[r2SCAN (VASP)] Ge (Fd-3m), interstitial Ag at the intrinsic stacking fault on (111), charge +1 (remark: not checked against measurements): segregation energy for the most stable site in the planar fault, with negative values meaning binding = -0.260 eV
[DD-r2SCAN] alpha-quartz SiO₂ (P3₂21, No. 154), substitutional palladium on the silicon site (Pd_Si), lowest-energy structure taken separately for each charge (remark: not checked against measurements): relaxation volume of the defect with charge -1, electron chemical potential at the VBM = 17.7 Å³, relaxation volume (charge state -1, electron reservoir at the CBM) = -3.0 Å³